DFT results

According to GGA-PBE, a phosphorus-for-tellurium substitution in magnesium telluride (MgTe) [Cmc21, No. 36] (1-in-16 doping, with +1.5% equibiaxial strain parallel to (10-10)) (remark: doubtful: the moment doesn't fit the electron count, so bands are partly filled on this k-mesh) has a net spin moment of the cell of 0.746 μB and a largest spin moment on one atom of 0.152 μB.
According to HSEsol, a carbon-for-nitrogen substitution (next to 3 Al) in Al3V3N8 [R3, No. 146] (12.5% C doping) has a net spin moment of the cell of 0.999 μB and a largest spin moment on one atom of 0.360 μB.
According to SevenNet-l3i5 (machine-learned potential), a (11-20)-oriented Ga2CO surface [P3m1, No. 156] (6.7 Å thick) has a surface energy of 1.04 J/m2.
At the AM05 level, a neutral titanium-on-silicon antisite defect (site 2 of 2) in TiSiC2 [P3m1, No. 156] (-1.5% biaxial epitaxial strain on (0001) (ordered-phase indexing), 32-atom simulation cell, elemental phases as reference) (remark: doubtful: it includes the strain energy of another functional's geometry) shows a formation energy of 0.69 eV.